Computed values

Task: estimate the r2SCAN+rVV10 result for the VTe₄ (100) surface (space group P4/mcc).
Answer: ionisation energy 4.51 eV

Task: estimate the r2SCAN+rVV10 result for the CsZr₃F₁₃ (0001) surface (space group R-3m).
Answer: ionisation energy 7.27 eV

Q: What does DFT (r2SCAN) give for the (11-1) surface of Li₃WO₄(OH) (space group P-1)?
A: The ionisation energy is 6.86 eV.

Task: estimate the r2SCAN+rVV10 result for the BaAgCuSiSe₄ (100) surface (space group I-4).
Answer: ionisation energy 4.77 eV

Task: estimate the DFT (r2SCAN) result for the Be₄SiC₃ (10-14) surface (space group R-3m).
Answer: ionisation energy 3.72 eV

Q: What does DFT (r2SCAN) give for the (010) surface of Si2B11P (space group Cm)?
A: The ionisation energy is 4.83 eV.

Q: What does DFT (r2SCAN) give for the GeP₂ (100) surface (space group Pbam)?
A: The ionisation energy is 5.68 eV.

Task: estimate the DFT (r2SCAN) result for the AuGaTe₂ (001) surface (space group I-42m).
Answer: ionisation energy 5.49 eV

Q: What does DFT (r2SCAN) give for the NaRaP (0001) surface (space group P6₃/mmc)?
A: The ionisation energy is 1.91 eV.

Q: What does r2SCAN+rVV10 give for the (110) surface of AlO(NO3) (space group I-4)?
A: The ionisation energy is 8.94 eV.

Q: What does DFT (r2SCAN) give for the TiTaS₆ (001) surface (space group P-1)?
A: The ionisation energy is 4.71 eV.

Q: What does r2SCAN+rVV10 give for the MgCd₂As₂ (01-11) surface (space group P-3m1)?
A: The ionisation energy is 4.38 eV.

Q: What does r2SCAN+rVV10 give for the WO₃ (01-12) surface (space group R3c)?
A: The ionisation energy is 8.10 eV.

Q: What does DFT (r2SCAN) give for the BaLu₂Se₄ (100) surface (space group Pnma)?
A: The ionisation energy is 4.57 eV.

Task: estimate the DFT (r2SCAN) result for the (010) surface of Sr4Y4Mn2Fe3Zr3O24 (space group Cc).
Answer: ionisation energy 4.99 eV

Task: estimate the r2SCAN+U result for the FeF₃ (100) surface (space group P2₁/m).
Answer: ionisation energy 10.21 eV